{"formula": "Y4CdBr12", "sg": "C2/m", "xc": "r²SCAN+rVV10", "theoretical Kane energy of the transition across the least direct gap [eV]": 0.06}
{"formula": "K3Ag3As2", "sg": "R-3m, No. 166", "xc": "r²SCAN+rVV10", "theoretical Kane energy of the transition across the least direct gap [eV]": 3.88, "theoretical height of the onset of absorption above the band gap [eV]": 0.02}
{"formula": "rock-salt SrS", "sg": "Fm-3m", "xc": "DFT-r2SCAN", "theoretical Kane energy of the transition across the least direct gap [eV]": 3.90}
{"formula": "GeAsSe", "sg": "C2/m, No. 12", "case": "gap: HSE06, wavelength: 589, thickness: 500", "xc": "r²SCAN+rVV10", "theoretical Kane energy of the transition across the least direct gap [eV]": 0.62}